Simulation summary

According to r2SCAN+rVV10, polar orthorhombic HfO₂ (space group Pca2₁) (coherently strained (001) film, 0% biaxial, single ferroelectric domain, 1-axis long, 3-axis parallel to the fluorite-referenced polarization) (remark: not checked against measurements) has an elastic constant C11 of 414 GPa, an elastic constant C22 of 420 GPa, an elastic constant C33 of 408 GPa, an elastic constant C23 of 135 GPa, an elastic constant C13 of 121 GPa and an elastic constant C12 of 160 GPa.
At the r2SCAN+rVV10 level, polar orthorhombic Hf₀.₅Zr₀.₅O₂ (space group 29) with cation-site Sc at 6.25% and compensating O vacancies on 1.56% of the O sublattice ((111)-oriented film, ε = -3% (biaxial), one Hf₁₅Zr₁₅Sc₂O₆₃ special quasirandom structure, monodomain, x1 along the long cell axis, x3 along P referenced to fluorite) (remark: not checked against measurements) shows an elastic constant C11 of 434 GPa, an elastic constant C22 of 414 GPa, an elastic constant C33 of 399 GPa, an elastic constant C23 of 144 GPa, an elastic constant C13 of 152 GPa and an elastic constant C12 of 196 GPa.
At the r2SCAN level, polar orthorhombic HfO₂ (space group 29) with cation-site Al at 6.25% and compensating O vacancies on 1.56% of the O sublattice ((111)-oriented film, ε = +1% (biaxial), one Hf₃₀Al₂O₆₃ special quasirandom structure, monodomain, x1 along the long cell axis, x3 along P referenced to fluorite) (remark: not checked against measurements) shows an elastic constant C11 of 277 GPa, an elastic constant C22 of 378 GPa, an elastic constant C33 of 396 GPa, an elastic constant C23 of 125 GPa, an elastic constant C13 of 76 GPa and an elastic constant C12 of 98 GPa.
According to PBEsol, HfO₂ (Pca2₁) doped with Ti at 25% of the cation sublattice (at zero stress, single quasirandom Hf₂₄Ti₈O₆₄ supercell without domain walls, tensor axes: 1 long axis, 3 along P (P = 0 in fluorite)) (remark: not checked against measurements) has an elastic constant C11 of 272 GPa, an elastic constant C22 of 370 GPa, an elastic constant C33 of 367 GPa, an elastic constant C23 of 112 GPa, an elastic constant C13 of 66 GPa and an elastic constant C12 of 95 GPa.
According to LDA, polar orthorhombic HfO₂ (space group 29) with cation-site Sc at 12.5% and compensating O vacancies on 3.12% of the O sublattice ((111)-oriented film, ε = +2% (biaxial), one Hf₂₈Sc₄O₆₂ special quasirandom structure, monodomain, x1 along the long cell axis, x3 along P referenced to fluorite) (remark: not checked against measurements) has an elastic constant C11 of 341 GPa, an elastic constant C22 of 377 GPa, an elastic constant C33 of 371 GPa, an elastic constant C23 of 117 GPa, an elastic constant C13 of 92 GPa and an elastic constant C12 of 131 GPa.
At the HSE06 level, polar orthorhombic Hf₀.₅Zr₀.₅O₂ doped with 6.25% Y (cation-site basis) with both compensating (1.56%) and uncompensated (1.56%) vacancies on the O sites (at zero stress, single quasirandom Hf₁₅Zr₁₅Y₂O₆₂ supercell without domain walls, tensor axes: 1 long axis, 3 along P (P = 0 in fluorite)) (remark: not checked against measurements) shows an elastic constant C11 of 341 GPa, an elastic constant C22 of 390 GPa, an elastic constant C33 of 385 GPa, an elastic constant C23 of 128 GPa, an elastic constant C13 of 104 GPa and an elastic constant C12 of 135 GPa.
At the HSE06 level, wurtzite GaN with Li on 4.17% of the cation sites and Ti on 8.33% of the cation sites (stress-free, one quasi-random Ga42Ti4Li2N48 cell, single domain) (remark: not checked against measurements) shows an elastic constant C11 of 333 GPa, an elastic constant C12 of 128 GPa, an elastic constant C13 of 101 GPa, an elastic constant C33 of 354 GPa and an elastic constant C44 of 91 GPa.
At the r2SCAN level, wurtzite AlN with charge-compensating vacancies on 2.08% of cation sites and 2.08% of N sites (no applied stress or strain, Al₄₇N₄₇ cell, mono-domain) shows an elastic constant C11 of 371 GPa, an elastic constant C12 of 132 GPa, an elastic constant C13 of 100 GPa, an elastic constant C33 of 342 GPa and an elastic constant C44 of 113 GPa.
According to r2SCAN+rVV10, wurtzite Zn0.67Mg0.33O with Se on 8.33% of the anion sites (stress-free, one quasi-random Zn32Mg16O44Se4 cell, single domain) (remark: not checked against measurements) has an elastic constant C11 of 191 GPa, an elastic constant C12 of 110 GPa, an elastic constant C13 of 98 GPa, an elastic constant C33 of 190 GPa and an elastic constant C44 of 40 GPa.
According to r2SCAN, polar orthorhombic HfO₂ (space group 29) with cation-site Yb at 12.5% and compensating O vacancies on 3.12% of the O sublattice (at zero stress, single quasirandom Hf₂₈Yb₄O₆₂ supercell without domain walls, tensor axes: 1 long axis, 3 along P (P = 0 in fluorite)) (remark: not checked against measurements) has an elastic constant C11 of 348 GPa, an elastic constant C22 of 389 GPa, an elastic constant C33 of 395 GPa, an elastic constant C23 of 132 GPa, an elastic constant C13 of 111 GPa and an elastic constant C12 of 143 GPa.
According to LDA, wurtzite Al0.75Sc0.25N with Lu on 4.17% of the cation sites (stress-free, one quasi-random Al34Sc12Lu2N48 cell, single domain) (remark: not checked against measurements) has an elastic constant C11 of 314 GPa, an elastic constant C12 of 154 GPa, an elastic constant C13 of 137 GPa, an elastic constant C33 of 220 GPa and an elastic constant C44 of 100 GPa.
At the LDA level, polar o-HfO₂ co-doped on the cation sublattice with La (6.25%) and Nb (6.25%) ((001)-oriented film, ε = +2% (biaxial), one Hf₂₈La₂Nb₂O₆₄ special quasirandom structure, monodomain, x1 along the long cell axis, x3 along P referenced to fluorite) (remark: not checked against measurements) shows an elastic constant C11 of 280 GPa, an elastic constant C22 of 371 GPa, an elastic constant C33 of 342 GPa, an elastic constant C23 of 118 GPa, an elastic constant C13 of 86 GPa and an elastic constant C12 of 97 GPa.